Calculated properties

Task: estimate the HSE06 hybrid DFT result for La_Hf–W_Hf in monoclinic HfO2 (charge +2, spin 1/2, about C1 symmetry, nucleus: O with 1 O at 2.09 Å and 4 Hf at 2.19 to 2.56 Å, with the most spin).
Answer: p-orbital spin population in the atom's PAW sphere 0.432 electrons

Q: What does r2SCAN meta-GGA give for an In atom (bonded to 4 O; to 5 O without the defect; 2.29 Å from the defect) at an O vacancy (charge 0; the missing O was bonded to 2 In and 1 Ga; nearest metals In at 1.6 Å, Ga at 1.6 Å, In at 2.3 Å, In at 3.2 Å and Ga at 3.5 Å) in amorphous In-Ga oxide (In:Ga = 3:1) (remark: not checked against measurements; a learned potential made the glass; with the core hole its sign may differ)?
A: The initial-state In 1s binding energy relative to the average for indium in the defect-free film is 0.70 eV and the initial-state indium 1s core-electron binding energy minus that of the same atom without the defect is 0.42 eV.

Q: What does HSE06 on r2SCAN geometries give for a Ga atom (bonded to 4 O; 2.83 Å from the defect) at interstitial H (charge -1; as a hydroxyl; nearest metals Ga at 2.3 Å, Ga at 2.6 Å, In at 2.7 Å, Ga at 2.8 Å and Ga at 3.1 Å) in amorphous In-Ga mixed oxide with a molar In-to-Ga ratio of 1:5 (remark: such values missed their lab check; a learned potential made the glass; metals trap two of the electrons, and in HSE06 such forms are almost never as stable as charge +1)?
A: The nuclear quadrupole coupling constant C_Q of ⁷¹Ga is 7.4 MHz.

Q: What does PBEsol on HSE06 geometries give for S_Si–Ni_i in Si (charge +1, spin 1/2, about C1 symmetry, nucleus: Si with 1 Ni at 2.28 Å and 3 Si at 2.31 to 2.34 Å, 2.28 Å from the atom with the most spin)?
A: The ∫(ρ↑ − ρ↓) dV over the atom's Voronoi cell is 0.099 electrons.

Task: estimate the r2SCAN+rVV10 on rev-vdW-DF2 geometries result for an ordered monolayer of the carboxylic acid C8H8O2 (R-COOH → RCOO* + H*, R = benzyl, H* on a surface anion) on adsorbate-free GaN(10-10) (remark: not checked against measurements; a small difference, which magnifies errors).
Answer: reaction energy per additional molecule as coverage goes from 2.43 to 3.04 nm⁻² (negative if favourable) -3.9 eV and reaction energy per additional molecule as coverage goes from 3.04 to 4.06 nm⁻² (negative if favourable) -2.6 eV

Task: estimate the HSE06 hybrid DFT result for the B_N defect in BN in F-43m, No. 216 (charge +3, spin 1/2, about C1 symmetry, nucleus: B with 2 N at 1.58 to 1.70 Å and 3 B at 1.67 to 1.87 Å, part of the defect and with the most spin) (remark: this charge is never the stable one).
Answer: nuclear quadrupole coupling constant of ¹¹B 2.24 MHz, quadrupolar asymmetry parameter η_Q 0.08, ∫(ρ↑ − ρ↓) dV over the atom's Voronoi cell 0.321 electrons, s-projected spin magnetization within the atom's PAW sphere 0.016 electrons and p-orbital spin population in the atom's PAW sphere 0.236 electrons

Task: estimate the rev-vdW-DF2 result for H2/Si-terminated CoSi2(111) with an H precoverage of 10.8 nm⁻² (1.12 nm² cell) (remark: this method missed its lab check on clean surfaces).
Answer: E_ads (negative if bound) -0.06 eV and ΔΔE_ads vs. clean surface (positive = weaker binding) -0.01 eV

Task: estimate the r2SCAN meta-GGA result for an O atom (bonded to 1 In, 1 Ga and 2 Zn; 2.95 Å from the defect) at an O vacancy with one H 3.1 Å away (charge -1; as H on metal; the missing O was bonded to 1 Ga and 2 Zn; the metals nearest to the vacant site are Zn at 1.6 Å, Ga at 1.6 Å, Zn at 2.2 Å, Zn at 2.6 Å and In at 3.3 Å) in non-crystalline In–Ga–Zn oxide with [In]:[Ga]:[Zn] = 2:1:1 (remark: such values missed their lab check; a learned potential made the glass; the structure isn't a minimum in HSE06; it may ionize in a larger cell; metals trap two of the electrons, and in HSE06 such forms are almost never as stable as charge +1).
Answer: C_Q(¹⁷O) 2.64 MHz and η_Q 0.62

Q: What does one-shot HSE06 on r2SCAN+rVV10 orbitals and geometries give for a free-standing (0001) film of 7 cation layers cut from wurtzite (P63mc) GaN (2×2 cell, with 3 × (OH⁻ added on the positive face and H⁺ added on the negative face), doped with 1 Al for Ga per 35 Å² cell, dopants in the outermost cation layer at the polarization's positive face) (remark: not checked against measurements; sensitive to the arrangement of H; the k-mesh can miss a band edge)?
A: The ionization energy at the positive polar face is 5.65 eV, the IE of the P⁻ face is 4.75 eV, the electron affinity (EA) on the face with positive polarisation charge is 2.53 eV, the electron affinity of the negative polar surface is 1.63 eV and the computed band gap (counting any surface states) is 3.11 eV.

Q: What does r2SCAN-D4//ωB97X-D3(BJ) give for the gas-phase dissociative ionization e⁻ + Nb(SiMe3)Cl4 → NbCl4⁺ + SiMe3 + 2 e⁻ (remark: not checked against measurements)?
A: The thermochemical threshold E_th(0 K) is 9.13 eV.

Task: estimate the r2SCAN on r2SCAN+rVV10 geometries result for an N atom (in C8H23N4Ta; bonded to 2 C and Ta; accepting an H bond from O; one of 3 alike) of the adsorbed product of the step O-Ta(NMe2)4* + H → O-Ta(NMe2)3(NMeCH2)* + H2 (earlier: Ta(NMe2)5 binds at O-H and loses NMe2 as HNMe2) on (101) surface of α-cristobalite SiO2 with a single-silanol density of 4.9 nm⁻² (coverage 0.61 per nm²) (remark: the product may have lower forms).
Answer: ground-state QTAIM charge of N -1.28 e, Bader atomic charge q(N) in the core-hole final state, hole charge counted -1.19 e, ΔN_Bader of the adsorbate (core-hole state minus ground state, overestimates charge transfer) 0.12 and range (max − min) of N 1s shifts over like atoms in the initial-state approximation 0.27 eV

Q: What does ωB97M-V/SMD//B3LYP-D4 give for the sixth intermediate in the aqueous cleavage of the Si-N bond of SiF2-NH in the ring SiF2NH(SiH2NH)3 (a cluster model of silicon nitride) by water (helped by H3PO4) (3 further explicit waters, etchant at 1 mol/L, associative path; at this point: adduct)?
A: The Si(central)–N(leaving) Wiberg index is 0.48, the central Si atomic charge (IAO) is 1.87 e and the IAO charge q(N) of the leaving atom is -0.94 e.